DFT results

derived from G0W0 from r²SCAN gives Sn₂Sb₂Te₅ [P-3m1] (start: r²SCAN) a computed mismatch between the G0W0 gap and 0.95 eV of 0.47 eV.